At the r2SCAN level, substitutional Sc on the Hf site (Sc_Hf) in HfCrAl4 [Pmma] (25% Sc substitution) shows a density of states within about 0.4 eV of the Fermi level of 0.420 states/eV per atom, a spin polarisation near the Fermi level of -33.66 %, a net spin moment of the cell of 7.452 μB and a largest spin moment on one atom of 2.354 μB. At the r2SCAN level, a neutral Ni vacancy (site 2 of 5) in Ni8Ge3Si [Imm2] (36-atom cell) shows a density of states within about 0.4 eV of the Fermi level of 0.531 states/eV per atom. According to HSEsol, Nb substituting for Rh in VRh [P4/mmm] (1 in 16) has a density of states within about 0.4 eV of the Fermi level of 0.546 states/eV per atom. According to r2SCAN, substitutional Cd on the Ti site (Cd_Ti) in Ti2Pd3 [C2/m] (1-in-12 replacement) has a density of states within about 0.4 eV of the Fermi level of 0.703 states/eV per atom. At the r2SCAN+rVV10 level, a neutral B antisite on the Ga site (B_Ga) (3-fold site) in GaB3N2P2 [Cm] (simulation box of 32 atoms) shows a density of states within about 0.4 eV of the Fermi level of 0.114 states/eV per atom. At the r2SCAN level, Gd3SnO [C222] shows a density of states within about 0.4 eV of the Fermi level of 0.699 states/eV per atom and a largest spin moment on one atom of 7.135 μB. At the HSE06 level, substitutional In on the Sn site (In_Sn) in Pd5Sn2 [C2/c] (1-in-8 replacement) shows a density of states within about 0.4 eV of the Fermi level of 0.281 states/eV per atom. At the LDA level, RhPt4Cu7 [P-3m1] shows a density of states within about 0.4 eV of the Fermi level of 0.564 states/eV per atom. At the rev-vdW-DF2 level, a neutral Pt-on-Sn antisite in Pt9InSn2 [P4/mmm] (24-atom cell) shows a density of states within about 0.4 eV of the Fermi level of 0.794 states/eV per atom. At the PBEsol level, the neutral Zn vacancy (V_Zn) (site 2 of 3) in Mg4ScZn5 [P4/mmm] (simulation box of 40 atoms) shows a density of states within about 0.4 eV of the Fermi level of 0.432 states/eV per atom. At the BEEF-vdW level, a neutral La vacancy (next to 3 S and 3 Te) in La8GeTe4S3 [R-3m] (32-atom cell) shows a density of states within about 0.4 eV of the Fermi level of 0.545 states/eV per atom. At the r2SCAN+SOC level, a neutral vanadium antisite on the Rh site in V7Rh [Im-3m] (simulation box of 32 atoms) shows a density of states within about 0.4 eV of the Fermi level of 1.268 states/eV per atom. According to r2SCAN, the neutral Mo vacancy (V_Mo) (next to 2 Al, 4 Mo and 2 Ti) in TiMo6Al [C2/m] (simulation box of 24 atoms) has a density of states within about 0.4 eV of the Fermi level of 0.739 states/eV per atom. At the HSE06 level, substitutional C on the P site (C_P) in Sr4PSe2 [P2_1/m] (1-in-4 replacement) shows a density of states within about 0.4 eV of the Fermi level of 0.314 states/eV per atom. At the HSE06 level, Ti substituting for V (site 1 of 2) in Zr3V3C [Fd-3m] (1 in 12) (remark: doubtful: the cell isn't fully relaxed) shows a density of states within about 0.4 eV of the Fermi level of 0.874 states/eV per atom. At the r2SCAN level, Co4LiZnGe2 [P4/mmm] shows a density of states within about 0.4 eV of the Fermi level of 0.423 states/eV per atom and an energy of mixing from Co2ZnGe and Co2LiGe in the P4/mmm structure of -50.52 meV/atom. According to PBEsol, Mn2Fe3Al3 [Immm] has a density of states within about 0.4 eV of the Fermi level of 0.931 states/eV per atom. According to PBEsol, Sc9Hf6As2N10 [Cm] (well-separated dopants) has a density of states within about 0.4 eV of the Fermi level of 0.326 states/eV per atom and an interaction energy of the pair (negative for attraction) of -0.515 eV. At the PBEsol level, a neutral Pt antisite on the La site (Pt_La) in La2Pt3NiSi4 [P-4m2] (simulation box of 30 atoms) shows a density of states within about 0.4 eV of the Fermi level of 0.497 states/eV per atom. At the HSE06 level, a neutral Mo vacancy in MoRh7 [Fm-3m] (32-atom cell) shows a density of states within about 0.4 eV of the Fermi level of 0.790 states/eV per atom. At the HSE06 level, substitutional Ge on the Ga site (Ge_Ga) (site 1 of 2) in AgGa2Se4 [I-4] (1-in-10 replacement) (remark: doubtful: it relaxed to a cell whose proportions differ from the given one's by over 8%) shows a density of states within about 0.4 eV of the Fermi level of 0.493 states/eV per atom. At the r2SCAN+SOC level, the neutral In vacancy (V_In) (site 2 of 2) in In2NAs [Pmc2_1] (simulation box of 32 atoms) shows a density of states within about 0.4 eV of the Fermi level of 0.227 states/eV per atom. At the N12 level, Rh substituting for Pd in delafossite PdCoO2 [R-3m] (25% Rh) shows a density of states within about 0.4 eV of the Fermi level of 0.432 states/eV per atom. According to r2SCAN+rVV10, a neutral Mn antisite on the Sn site (Mn_Sn) (8-fold site) in Mn2Pd7Sn3 [I4/mmm] (simulation box of 24 atoms) has a density of states within about 0.4 eV of the Fermi level of 0.413 states/eV per atom, a spin polarisation near the Fermi level of -9.00 %, a net spin moment of the cell of 22.28 μB and a largest spin moment on one atom of 4.317 μB. According to PBEsol, Gd substituting for Ra in Ra2VNbO6 [I4/mmm] (1 in 6) (remark: not the ground state; doubtful) has a density of states within about 0.4 eV of the Fermi level of 0.531 states/eV per atom and a net spin moment of the cell of 12.53 μB. According to r2SCAN, the neutral Mn vacancy (V_Mn) (site 1 of 2) in Mn2Fe9Co5 [P4/mmm] (simulation box of 32 atoms) has a density of states within about 0.4 eV of the Fermi level of 0.486 states/eV per atom, a spin polarisation near the Fermi level of -39.56 %, a net spin moment of the cell of 77.29 μB and a largest spin moment on one atom of 3.375 μB. According to LAK, Zr3Nb2Sn3 [P6_3/mcm] has a density of states within about 0.4 eV of the Fermi level of 0.602 states/eV per atom. According to PBEsol, a neutral Pt antisite on the Bi site (Pt_Bi) (next to 1 Bi and 3 Pd) in PtPd3Bi8 [R-3] (simulation box of 24 atoms) has a density of states within about 0.4 eV of the Fermi level of 0.500 states/eV per atom. According to LDA, PuZnPd [Imma] has a density of states within about 0.4 eV of the Fermi level of 2.087 states/eV per atom, a spin polarisation near the Fermi level of 65.19 % and a largest spin moment on one atom of 5.235 μB. At the HSE06 level, Ti5GeSi2 [Fmmm] shows a density of states within about 0.4 eV of the Fermi level of 0.722 states/eV per atom. According to PBEsol, the neutral Mn vacancy (V_Mn) in Mn2N [P-31m] (simulation box of 27 atoms) has a density of states within about 0.4 eV of the Fermi level of 0.913 states/eV per atom, a spin polarisation near the Fermi level of 9.60 %, a net spin moment of the cell of 28.27 μB and a largest spin moment on one atom of 1.851 μB. According to TASK, the neutral Cr vacancy (V_Cr) in Hf2CrIn [P4/mmm] (simulation box of 32 atoms) has a density of states within about 0.4 eV of the Fermi level of 0.586 states/eV per atom.